cadmium zinc oxide (CdZn3O4) (Cm, #8)
functional: PBEsol
min. optical phonon freq. at Γ (imag. as negative): 58.01 cm-1